DFT results

α-cristobalite SiO2(101) with 4.9 single silanols per nm², reaction O-H* + Ta(OMe)5 → O-Ta(OMe)4* + MeOH (first ligand exchange), 1.63 nm² cell
functional: r2SCAN+rVV10
slab HOMO energy vs. vacuum after reaction (any gas-phase product removed): -6.94 eV
position of the reacted slab's lowest empty electronic state relative to E_vac after release of any product gas: -1.57 eV
change in outward dipole moment per cell from the pre-reaction to the post-reaction surface (any gaseous product removed): 0.65 e Å

hydroxylated (0001) surface of α-Al2O3 at a bridging OH coverage of 15.3 nm⁻², band of the umbrella of CH3 bonded to C (2 modes per cell) at the reacting site after the step Ru(dmbd)(CO)3 → Ru(dmbd)(CO)2* + CO (dmbd = 2,3-dimethylbutadiene), 1.4 nm² cell
functional: rev-vdW-DF2
remark: not checked against measurements; the product may have lower forms
infrared intensity per cell for polarization perpendicular to the surface: 4.7 km/mol

SiO2/4H-SiC(1-100), C atom (bonded to 4 Si at 1.84 to 1.89 Å; 1.9 Å from the defect's centre; 0.3 Å into the 4H-SiC from the interface) at a Si dangling bond (backed by three C) (charge 0; spin moment 1 μB; 0.3 Å into the 4H-SiC from the interface) in a stack
functional: HSE06 ΔSCF
remark: atoms' shifts narrowly missed their lab check; one small model of the interface; the mean of any spin-split line
C 1s core-level shift (CLS) referenced to the average binding energy inside the 4H-SiC with the defect absent: 0.16 eV

Si, Co_i, charge 0, spin 1/2, about D3d symmetry, nucleus: Co with 6 Si at 2.33 Å, part of the defect and with the most spin
functional: DFT-HSE06
remark: transition-metal guests' couplings missed their lab check; not HSE06's ground state; the orbital term is left out, and may be large
smallest-magnitude principal value of the ⁵⁹Co hyperfine tensor: -26.0 MHz
⁵⁹Co principal hyperfine coupling constant (second largest in magnitude): -26.0 MHz
largest-magnitude principal value of the ⁵⁹Co hyperfine tensor: 368 MHz
core spin-polarization correction to the ⁵⁹Co isotropic hyperfine parameter a_iso: -281 MHz

m-HfO2, V_Hf–W_Hf center, net spin 1 μB at charge -1 and 0 μB at charge -2
functional: DFT-r2SCAN
remark: one charge is never the lowest (negative U); from an extrapolated curve; such barriers missed their lab check, and real ones can be far lower
activation barrier for capture of an electron at charge -1, Marcus model: 1.28 eV

In2O3 in the amorphous state, In atom (neighbours O at 2.08, 2.17, 2.17 and 2.34 Å; H at 1.76 Å; nearest metal In at 2.99 Å; 1.76 Å from the defect) at an O vacancy with one H 2.1 Å away (charge -1; as H on metal; the missing O was bonded to 3 In; the metals nearest to the vacant site are In at 1.6 Å, In at 1.8 Å, In at 2.1 Å, In at 3.6 Å and In at 3.8 Å)
functional: HSE06 ΔSCF on r2SCAN geometries
remark: not checked against measurements; a learned potential made the glass; it may ionize in a larger cell; metals trap two of the electrons, and in HSE06 such forms are almost never as stable as charge +1; without the cell's charged background, about 0.2 eV higher per unit of positive charge
In 3d chemical shift in binding energy, referenced to the average of all In sites in the defect-free film: -0.05 eV

Si vacancy near the heterointerface of Si0.5Ge0.5 coherently grown on Si(001), 2.0 Å into the Si from interface 1, at a site bonded to 4 Si
functional: DFT-HSE06
remark: one site in one model; one charge is only metastable; a nearby site is lower; a lower state of another sort isn't counted; this method missed its lab check
vertical charge transition level above the Si0.5Ge0.5 VBM (charge +1 → 0): -0.19 eV
relaxation energy after the vertical transition from charge +1 to 0: 0.24 eV
mass-weighted distortion ΔQ (+1/0): 6.2 amu^½ Å

initially adsorbate-free TiN(100) slab with O added at an areal density of 8.4 nm⁻², recoil ejection of TiO from the surface, kick along the outward normal to the group TiO as a whole with ligands that it shared with its neighbours, which has 5 Ti-N and 1 O-Ti bonds to the surface and whose Ti lies 1.80 Å below the highest atom, 0.71 nm² cell at 0 K
functional: DFT-r2SCAN
mean length of its Ti-N bonds to the surface before the kick: 2.15 Å
pre-kick O-Ti surface-attachment bond length: 1.98 Å
initial Ti-O bond length within the group: 1.75 Å
net Bader (AIM) charge on the group in the pre-recoil state: 1.00 e
q(Ti) of the kicked atom (Bader partitioning, before recoil): 2.03 e
mean Bader charge on the bonded N neighbors before the kick: -1.55 e

P incorporated in place of trivalent Si (bonded to three Si) near the interface of the HfSiO4/Si(001) stack, 0.7 Å into the Si from interface 1, the upper (001) face of Si against HfSiO4
functional: DFT-r2SCAN
remark: one site in one model; not checked against measurements
passivation reaction energy (negative if exothermic) exchanging atoms with black P and Si (Fermi level at mid-gap of Si): -1.40 eV

Cp loss from adsorbed molybdenocene dihydride, MoH2Cp2* → MoH2(Cp)* + (Cp)*, on O-precovered Mo(110) (11.4 O per nm²), 1.75 nm² cell
functional: rev-vdW-DF2
remark: the layer has a lower arrangement that the search missed; the barrier may be far too high, as the path may not begin at the reactant's lowest pose; the saddle has no imaginary mode on a rigid slab; the layer rearranges into a higher form than its reference, and a lower one may exist
net atomic Bader charges summed over the adsorbate in the transition state: -0.16 e
zero-point energy correction to the forward activation energy: 0.01 eV

ordered Hf0.5Zr0.5O2 (Pc, no. 7), Y_Zr–Sr_Hf center, polar orthorhombic phase, Hf and Zr in alternate (001) planes, charge -1, atom: Sr with 8 O at 2.34 to 2.92 Å, part of the defect
functional: DFT-r2SCAN
QTAIM atomic charge of Sr in the ground state: 1.60 e

β-Ga2O3 (010) surface without adsorbates, O atom (bonded to C; O-C 1.14 Å; one of 3 alike) of intact adsorbed Mo(CO)6, coverage 0.73 per nm²
functional: r2SCAN ΔSCF on r2SCAN+rVV10 geometries
remark: its lab check passed, but had no case like this; the surface is metastable, as it has a lower form
E_B(O 1s) (adsorbate-free surface E_vac = 0, calibrated to one experimental line): 539.61 eV
O 1s BE shift from the substrate signal: 3.27 eV
initial-state contribution to the O 1s core-level shift relative to the substrate peak: 2.91 eV
O 1s core-level shift from the substrate line (final-state part only): 0.36 eV